ZrSi2 (Cmcm), random distribution of silicon vacancies, 11.8 defects per 100 lattice sites, i.e. 18% of the Si sublattice
functional: DFT-PBEsol
electronic density of states at the Fermi energy, N(E_F): 0.44 states/(eV atom)

Os (P6_3/mmc), isolated [10-10] nanowire with a diameter of 1.16 nm, made, 36-atom repeat unit
functional: RPBE on rescaled r2SCAN geometries
remark: functionals differ widely on its moments
electronic density of states at the Fermi energy, N(E_F): 1.25 states/(eV atom)

PtSi (Pnma), isolated [100] nanowire with a diameter of 0.45 nm, made, 6 atoms per unit cell, composition Pt3Si3
functional: DFT-r2SCAN
remark: partly reconstructed from the ideal cut
smearing-broadened DOS(E_F) for an in-gap Fermi level: 0.0005 states/(eV atom)

Re2Al (I4/mmm), antisite disorder, long-range order parameter -0.01, where 1 is ordered and 0 random
functional: LDA on PBEsol geometries
remark: a cell changed shape, which a film might not allow
electronic density of states at the Fermi energy, N(E_F): 0.56 states/(eV atom)
energy per atom relative to the perfect crystal: 0.258 eV/atom

Ru2Si (Pnma), unsupported 0.4-nm-thick nanosheet with (010) faces, made, number of atomic layers N = 2
functional: PBEsol + non-self-consistent spin-orbit coupling on rescaled r2SCAN geometries
electronic density of states at the Fermi energy, N(E_F): 0.713 states/(eV atom)

TiSi2 in amorphous form, quenched from the melt
functional: r2SCAN on PBEsol geometries
remark: a learned potential made the glass
D(E_F): 0.46 states/(eV atom)
energy above the Fddd crystal: 0.266 eV/atom

Ru (P6_3/mmc), isolated [0001] nanowire with a diameter of 0.99 nm, made, 24-atom repeat unit
functional: DFT-r2SCAN
remark: magnetic here, unlike the bulk, perhaps spuriously; functionals differ widely on its moments
electronic density of states at the Fermi energy, N(E_F): 1.01 states/(eV atom)

MoSi2 (I4/mmm), unsupported 0.78-nm-thick nanosheet with (001) faces, made, 6 atomic layers, Si termination top and bottom, bulk-truncated d_12(Si–Mo) = 1.29 Å, ordered H adatoms (9.7 nm⁻²) on the top face only
functional: DFT-r2SCAN
DOS(E_F) normalised by the number of atoms in the conductor: 0.596 states/(eV atom)

Mo3Si (Pm-3n), random distribution of molybdenum vacancies, 12.0 defects per 100 lattice sites, i.e. 16% of the Mo sublattice
functional: LDA on PBEsol geometries
electronic density of states at the Fermi energy, N(E_F): 0.62 states/(eV atom)

RhSi (Pnma), random distribution of silicon vacancies, 6.0 defects per 100 lattice sites, i.e. 12% of the Si sublattice
functional: r2SCAN on PBEsol geometries
remark: a cell changed shape, which a film might not allow
electronic density of states at the Fermi energy, N(E_F): 0.35 states/(eV atom)

CoSi (P2_13), unsupported 0.88-nm-thick nanosheet with (100) faces, made, 16-atomic-layer slab, Co/Si termination on both sides, each cut 0.87 Å above the adjacent Co/Si layer
functional: PBEsol + non-self-consistent spin-orbit coupling on rescaled r2SCAN geometries
remark: functionals differ widely on its moments
electronic density of states at the Fermi energy, N(E_F): 0.840 states/(eV atom)

RhAl (Pm-3m), randomly placed interstitial C atoms, 11.8 per 100 lattice sites
functional: LDA on PBEsol geometries
remark: a cell changed shape, which a film might not allow; not fully relaxed
electronic density of states at the Fermi energy, N(E_F): 0.35 states/(eV atom)

TiN (Fm-3m), isolated [110] nanowire with a diameter of 0.75 nm, made, 14 atoms per unit cell, composition Ti7N7
functional: PBEsol on rescaled r2SCAN geometries
electronic density of states at the Fermi energy, N(E_F): 0.475 states/(eV atom)

Ni2Si (Pnma), antisite disorder, long-range order parameter 0.51, where 1 is ordered and 0 random
functional: LDA on PBEsol geometries
remark: the lattice partly rebuilt itself on relaxing; a cell changed shape, which a film might not allow
electronic density of states at the Fermi energy, N(E_F): 0.59 states/(eV atom)
energy per atom relative to the perfect crystal: 0.214 eV/atom

AlIr (Pm-3m), randomly distributed N interstitials, 2.8 per 100 lattice sites, initial site selected by a machine-learning potential
functional: DFT-PBEsol
remark: the interstitials may not be on their most stable site; many interstitials left their starting site
electronic density of states at the Fermi energy, N(E_F): 0.19 states/(eV atom)

AlNi (Pm-3m), unsupported 1.29-nm-thick nanosheet with (100) faces, made, ordered array of 6.1 chlorine adatoms per nm² on the upper face of 9 atomic layers ending in aluminum on both sides
functional: RPBE on rescaled r2SCAN geometries
DOS(E_F) normalised by the number of atoms in the conductor: 0.500 states/(eV atom)

ScAl2 (Fd-3m), Al randomly substituted for Sc, 5.9 defects per 100 lattice sites, i.e. 18% of the Sc sublattice
functional: r2SCAN on PBEsol geometries
electronic density of states at the Fermi energy, N(E_F): 0.52 states/(eV atom)

Ir (Fm-3m), unsupported 1.16-nm-thick nanosheet with (100) faces, made, slab of 6 atomic layers, ordered F adlayer (6.7 atoms/nm²) on the top surface
functional: PBEsol on rescaled r2SCAN geometries
DOS(E_F) normalised by the number of atoms in the conductor: 0.911 states/(eV atom)

NbAs (I4_1md), unsupported 0.69-nm-thick nanosheet with (100) faces, made, number of atomic layers N = 4
functional: DFT-r2SCAN
remark: a slightly lower magnetic state may exist
electronic density of states at the Fermi energy, N(E_F): 0.899 states/(eV atom)

AlPt (P2_13), isolated [100] nanowire with a diameter of 0.95 nm, made, 24 atoms per unit cell, composition Al12Pt12
functional: DFT-r2SCAN
electronic density of states at the Fermi energy, N(E_F): 0.419 states/(eV atom)

Co (P6_3/mmc), unsupported 0.2-nm-thick nanosheet with (0001) faces, made, 1-atomic-layer slab
functional: DFT-PBEsol
electronic density of states at the Fermi energy, N(E_F): 1.85 states/(eV atom)

Cu (Fm-3m), randomly distributed C interstitials, 2.9 for every 100 atomic sites of the perfect crystal
functional: DFT-PBEsol
electronic density of states at the Fermi energy, N(E_F): 0.31 states/(eV atom)

WC (P-6m2), random distribution of tungsten vacancies, 11.8 defects per 100 lattice sites, i.e. 24% of the W sublattice
functional: DFT-PBEsol
remark: some light atoms bonded to each other; not fully relaxed
electronic density of states at the Fermi energy, N(E_F): 0.32 states/(eV atom)

CoSi2 (Fm-3m), unsupported 0.71-nm-thick nanosheet with (100) faces, made, ordered array of 7.1 hydrogen adatoms per nm² on the upper face of 5 atomic layers ending in silicon on both sides
functional: DFT-r2SCAN
DOS(E_F) normalised by the number of atoms in the conductor: 0.307 states/(eV atom)